DFT results

cubic Y2O3 [Ia-3], interstitial Cu / DFT (r2SCAN) (remark: the guest may have taken a host atom's site; this charge state isn't settled) / nearest-neighbour Cu–O distance, charge state -2: 2.06 Å
HfO2 [Pca21], Cu on Hf's site / DD-RSH-CAM / nearest-neighbour Cu–O distance, charge state +4: 1.77 Å / off-center displacement of Cu (charge state +4): 1.08 Å / nearest-neighbour Cu–O distance, charge state +3: 1.85 Å / off-center displacement of Cu (charge state +3): 0.97 Å / nearest-neighbour Cu–O distance, charge state +1: 1.87 Å / off-center displacement of Cu (charge state +1): 0.46 Å